{"formula": "NiSbS₃", "case": "2D sheet", "xc": "MS2", "remark": "doubtful: a missing or small moment may come from starting with too little spin, or none", "ionization energy [eV]": 5.17}